DFT results

* GaDy (Cmcm, no. 63): r2SCAN+rVV10 B0 76 GPa
* BiAl₂₇Cu₉As₁₇Se₁₈ (Pmm2, no. 25): r2SCANh magnetic moment 0.00 Bohr magnetons per atom
* MgSr₂BaSi₂O₈ (10-10) (P-3m1, no. 164): r2SCAN E_surf 1.20 J m⁻²
* LaSbS₃ (Pna2₁, no. 33): r2SCAN theoretical Eg 1.54 eV